{"formula": "clean (100)-oriented TiN surface", "case": "reaction C2H6ClSi* → CH3* + CH3ClSi* at a full inhibitor layer of dichlorodimethylsilane (bound by SiMe2Cl2 → SiC2H6Cl* + Cl*; 1.7 per nm²), 1.78 nm² cell", "xc": "transition-state theory on optB88-vdW//r²SCAN+rVV10", "remark": "r2SCAN+rVV10 missed its lab check on layers' densities and losses; the products may lie far above their lowest places; with estimated vibrations", "lg(k_rev/s⁻¹), T = 250 °C": 8.8}